Calculated properties

Mg4CdSe5 [Cm, No. 8], V_{Mg}^{0} (site 3 of 4), supercell of 30 atoms by PBE+D3(BJ) => net spin magnetic moment per cell 1.979 μB, max. atomic spin moment ms 0.413 μB
silicon(IV) oxide [P21, No. 4], V_{Si}^{0} (site 1 of 2), supercell of 36 atoms by optB88-vdW => net spin magnetic moment per cell 3.999 μB, max. atomic spin moment ms 0.765 μB
β-Li3N [P63/mmc], neutral H interstitial, 24-atom cell by DFT (PBEsol) (remark: doubtful: the moment doesn't fit the electron count, so bands are partly filled on this k-mesh) => net spin magnetic moment per cell 0.565 μB, max. atomic spin moment ms 0.064 μB
indium mononitride, V_{In}^{0}, supercell of 36 atoms by DFT-LDA (remark: doubtful: the moment doesn't fit the electron count, so bands are partly filled on this k-mesh) => net spin magnetic moment per cell 2.555 μB, max. atomic spin moment ms 0.408 μB